formula & case & functional & remark & thermochemical onset at 0 K [eV] \\
\hline
gas-phase dissociative ionization e⁻ + NbO(OH)(OiPr)2 → Nb(OH)(OiPr)2 + O⁺ + 2 e⁻ & - & r2SCAN-D4//ωB97X-D3(BJ) & not checked against measurements; a ground state's spin is unsure & 21.80 \\
gas-phase dissociative ionization e⁻ + BCl3(PMe3) → BCl2(PMe3)⁺ + Cl + 2 e⁻ & - & CCSD(T)//ωB97X-D3(BJ) & not checked against measurements & 10.02 \\
the gas-phase dissociative ionization e⁻ + As(OH)(OiPr)2 → As(OH)(OiPr)⁺ + OiPr + 2 e⁻ & - & B2GP-PLYP-D3(BJ)//ωB97X-D3(BJ) & not checked against measurements & 10.39 \\
the gas-phase dissociative electron attachment e⁻ + TeCl(OSiMe3) → TeCl + OSiMe3⁻ & - & r2SCAN-D4//ωB97X-D3(BJ) & not checked against measurements & -0.09 \\
the gas-phase dissociative electron attachment e⁻ + SbH2(OtBu) → SbH2⁻ + OtBu & - & r2SCAN-D4//ωB97X-D3(BJ) & not checked against measurements & 1.25 \\
process e⁻ + Mn(OH)(Me-amd)(g) → Mn(OH)(g) + Me-amd⁺(g, rearranged) + 2 e⁻ & Me-amd: N,N'-dimethylacetamidinato & r2SCAN-D4//ωB97X-D3(BJ) & not checked against measurements & 11.85 \\
gas-phase ion-pair formation e⁻ + AsMe2(tBu) → AsMe(tBu)⁺ + CH3⁻ + e⁻ & - & CCSD(T)//ωB97X-D3(BJ) & not checked against measurements & 10.10 \\
gas-phase dissociative electron attachment e⁻ + PH(NEtMe)2 → PH(NEtMe)⁻ + NEtMe & - & CCSD(T)//ωB97X-D3(BJ) & not checked against measurements & 2.10 \\
gas-phase dissociative ionization e⁻ + Hf(OMe)4(thf) → Hf(OMe)4 + THF⁺ + 2 e⁻ & thf: tetrahydrofuran & PBE0-D3(BJ)//ωB97X-D3(BJ) & not checked against measurements & 9.53 \\
gas-phase dipolar dissociation e⁻ + Cr(C$_6$H$_6$) → C$_6$H$_6$⁺ + Cr⁻ + e⁻ & - & CCSD(T)//ωB97X-D3(BJ) & not checked against measurements & 8.91 \\
gas-phase dissociative ionization e⁻ + AlMe2(hmds) → AlMe2 + hmds⁺ (rearranged) + 2 e⁻ & hmds: bis(trimethylsilyl)amido & B2GP-PLYP-D3(BJ)//ωB97X-D3(BJ) & not checked against measurements & 10.48 \\
gas-phase dissociative electron attachment e⁻ + Ti(GeH3)(NMe2)3 → Ti(NMe2)3 + GeH3⁻ & - & r2SCAN-D4//ωB97X-D3(BJ) & not checked against measurements & 0.97 \\
gas-phase dissociative ionization e⁻ + Fe(CO)4(NMe3) → Fe(CO)3(NMe3)⁺ + CO + 2 e⁻ & - & B2GP-PLYP-D3(BJ)//ωB97X-D3(BJ) & not checked against measurements; the double hybrid and the other functionals disagree; a ground state's spin is unsure & 9.23 \\
the gas-phase dissociative electron attachment e⁻ + YH(OiPr)2 → YH(OiPr)⁻ + OiPr & - & ωB97M-V//ωB97X-D3(BJ) & not checked against measurements & 4.25 \\
gas-phase dissociative ionization e⁻ + Ir(CO)(PMe3) → Ir(PMe3) + CO⁺ + 2 e⁻ & - & CCSD(T)//ωB97X-D3(BJ) & not checked against measurements & 16.20 \\
gas-phase dissociative electron attachment e⁻ + HfCp(OH)2 → Hf(OH)2 + Cp⁻ & - & CCSD(T)//ωB97X-D3(BJ) & not checked against measurements & 2.31 \\
gas-phase dissociative electron attachment e⁻ + NiMe2(cod) → NiMe(cod)⁻ (rearranged) + CH3 & cod: 1,5-cyclooctadiene & PBE0-D3(BJ)//ωB97X-D3(BJ) & not checked against measurements & 1.48 \\
gas-phase ion-pair formation e⁻ + AcOnBu → CH3CH2CH2CHOC(O)CH3⁺ + H⁻ + e⁻ & parent molecule: butyl acetate & CCSD(T)//ωB97X-D3(BJ) & not checked against measurements & 9.94 \\
gas-phase dissociative ionization e⁻ + Mg(OH)(dmap) → Mg(dmap)⁺ + OH + 2 e⁻ & dmap: 1-dimethylamino-2-propoxo & r2SCAN-D4//ωB97X-D3(BJ) & not checked against measurements & 10.66 \\
the gas-phase dissociative ionization e⁻ + P(NEt2)2(OH) → P(NEt2)2 + OH⁺ + 2 e⁻ & - & B2GP-PLYP-D3(BJ)//ωB97X-D3(BJ) & not checked against measurements & 16.99 \\
the gas-phase dissociative ionization e⁻ + LaCl2(NHtBu) → LaCl(NHtBu) + Cl⁺ + 2 e⁻ & - & B2GP-PLYP-D3(BJ)//ωB97X-D3(BJ) & not checked against measurements & 18.22 \\
the gas-phase dissociative electron attachment e⁻ + MoCl5(thf) → MoCl4(thf) + Cl⁻ & thf: tetrahydrofuran & ωB97M-V//ωB97X-D3(BJ) & not checked against measurements & -1.98 \\
gas-phase dissociative ionization e⁻ + TeH(OtBu) → Te(OtBu) + H⁺ + 2 e⁻ & - & CCSD(T)//ωB97X-D3(BJ) & not checked against measurements & 16.21 \\
gas-phase dissociative ionization e⁻ + CrO2(NMe2)2 → CrO(NMe2)2⁺ + O + 2 e⁻ & - & ωB97M-V//ωB97X-D3(BJ) & not checked against measurements; the double hybrid and the other functionals disagree; spin-contaminated & 11.63 \\
gas-phase ion-pair formation e⁻ + Al(CH2SiMe3)Cl2 → AlCl2⁻ + CH2SiMe3⁺ (rearranged) + e⁻ & - & CCSD(T)//ωB97X-D3(BJ) & not checked against measurements & 7.84 \\
the gas-phase dissociative electron attachment e⁻ + Co(allyl)(CO)2 → Co(CO)2 + allyl⁻ & - & CCSD(T)//ωB97X-D3(BJ) & not checked against measurements; some of this molecule's thresholds have a large triples correction & 2.61 \\
electron-attachment-induced OAc loss from gas-phase La(OAc)$_3$ giving La(OAc)$_2$⁻ & - & B2GP-PLYP-D3(BJ)//ωB97X-D3(BJ) & not checked against measurements & 5.58 \\
gas-phase dissociative ionization e⁻ + Co(CO)2(NO)(NMe3) → Co(CO)(NO)(NMe3) + CO⁺ + 2 e⁻ & - & B2GP-PLYP-D3(BJ)//ωB97X-D3(BJ) & not checked against measurements & 15.88 \\
the gas-phase dissociative ionization e⁻ + Y(vinyl)3 → Y(vinyl)2 + C2H3⁺ + 2 e⁻ & - & ωB97M-V//ωB97X-D3(BJ) & not checked against measurements & 12.05 \\
the gas-phase dissociative electron attachment e⁻ + Zr(GeH3)(NMe2)3 → Zr(NMe2)3 + GeH3⁻ & - & B2GP-PLYP-D3(BJ)//ωB97X-D3(BJ) & not checked against measurements & 1.56 \\
the gas-phase dissociative ionization e⁻ + AlMe2(OtBu) → AlMe(OtBu)⁺ + CH3 + 2 e⁻ & - & CCSD(T)//ωB97X-D3(BJ) & not checked against measurements & 9.73 \\
gas-phase dissociative ionization e⁻ + VEt3(OH) → VEt2(OH) + C2H5⁺ + 2 e⁻ & - & B2GP-PLYP-D3(BJ)//ωB97X-D3(BJ) & not checked against measurements & 10.23 \\